First-principles data

According to optB88-vdW//rev-vdW-DF2, the reaction 1/2 [Cu(iPr-amd)]2(g) + 1/4 [Al(CH3)3]2(g) → Cu(s) + 1/2 Al(iPr-amd)(CH3)2(g) + 1/2 CH3CH(CH3)NC(CH3)NC(CH3)CH3(g) + 1/2 CH4(g) (iPr-amd: N,N'-diisopropylacetamidinate) (remark: this method missed its lab check, putting depositions too far uphill) has an E<sub>elec</sub>(products) − E<sub>elec</sub>(reactants) of -0.84 eV, a reaction free energy ΔG(T = 200 °C, p<sub>i</sub> = 1 bar for each gas) of -1.53 eV, a reaction free energy ΔG(T = 300 °C, p<sub>i</sub> = 1 bar for each gas) of -1.66 eV and a reaction free energy ΔG(T = 400 °C, p<sub>i</sub> = 1 bar for each gas) of -1.80 eV.

At the r2SCAN with HSE06 band edges level, the Cr<sub>Zr</sub> defect in ordered Hf<sub>0.5</sub>Zr<sub>0.5</sub>O<sub>2</sub> [Cmmm, #65] (remark: less sure for a partly filled d or f shell; the host's gap may be too narrow; this method missed its lab check) shows a (2+/+) CTL above the VBM of 0.82 eV, a (2+/+) CTL below the CBM of 4.48 eV, a (+/0) CTL above the VBM of 1.12 eV, a (+/0) CTL below the CBM of 4.17 eV, a (0/-) CTL above the VBM of 1.66 eV and a (0/-) CTL below the CBM of 3.64 eV.